First-principles data

## W2N (space group P63/mmc, #194), temperature: 300, grain: 20, mass of: N, mass: 56.0
Boltzmann equation in r²SCAN+rVV10, with N's mass set to 56 results
remark: without scattering by electrons; metallic, and in good metals electrons carry most of the heat; the lattice part leaves out scattering by electrons, so may be too high
κ_l,b (300 K, BTE, r2SCAN, mass substitution on one element): 59.28 W/mK
κ_ph ∥ c (300 K, phonon BTE, DFT-r2SCAN, modified mass for one element): 31.27 W/mK
mean phonon thermal conductivity κ_ph for 20 nm grains at 300 K from the Boltzmann transport equation with r2SCAN force constants and an altered mass for one atomic species: 12.33 W/mK